Simulation summary

r2SCAN+rVV10 gives Ag1 Ca1 Gd1 S3 (C2/c) a mass density of 5.01 g/cm3, a signed distance to the hull of all other phases (positive above) of 22 meV per atom and an energy of cohesion of 4.98 eV atom⁻¹. DFT-PBE predicts that LiSbO3 (R3c) has a ΔHf of -1.61 eV atom⁻¹. DFT-r2SCAN gives Bi1 Gd1 Te1 (P4/nmm) a maximum on-site magnetic moment of 7.09 μB, a Js of 0.00 T, an abs((N_↑ − N_↓)/(N_↑ + N_↓)) at EF of 0.0 % and an energy by which FM order is favored over the best competing order of -7 meV per magnetic atom. DFT-r2SCAN gives Ba1 O6 Sr1 Ta1 Y1 (F4̄3m) a computed Eg (direct) of 4.03 eV.